Simulation summary

SevenNet-0 (machine-learned potential) gives ordered ZrTe<sub>0.5</sub>Se<sub>0.5</sub> in #26 (remark: doubtful: the cell and its end members may not have kept one structure) a mixing energy relative to ZrTe and ZrSe in the Pnma structure of 61.88 meV atom⁻¹.
hybrid DFT (HSE06) predicts that ordered ZrTe<sub>0.25</sub>Se<sub>0.75</sub> in #25 (remark: doubtful: the cell and its end members may not have kept one structure) has a mixing energy relative to ZrTe and ZrSe in the Pnma structure of 39.18 meV atom⁻¹.